First-principles data

Task: estimate the GFN1-xTB (tight binding) result for C2Ti3 [R3m] ((0001) biaxial strain, ε_∥ = +3%, ε_⊥ = 0).
Answer: energy difference ΔE with respect to the unstrained lattice 31.80 meV atom⁻¹ and average in-plane stress (tensile positive) 12.63 GPa